Calculated properties

WAg2Cu (space group Pmmm, no. 47) / PET-MAD-S 1.6 (machine-learned potential) / volume: 15.4 Å³/atom
Ca5MgSSe5 (space group Cm) / DFT (r2SCAN) / energy of formation: -2.18 eV/atom